Calculated properties

Crystal & Symmetry & System & Theory & Result \\
\hline
hexagonal YScCO & P6$_3$mc & - & PBEsol & calculated smallest direct gap 1.246 eV \\
MnFeCo2Ni & Fmm2 & -2.4% biaxial strain in the (001) plane & PBEsol & magnetic moment per atom 1.41 μB/atom \\
trigonal Sn$_3$P$_2$Se$_6$ & P$\bar{3}$ & - & PBEsol & formation energy from the elements -0.20 eV per atom \\
Cd2Hg2Se3S & Pm & on the lattice of Mg2Hg2Se3S & PBEsol & calculated band-gap energy 0.00 eV \\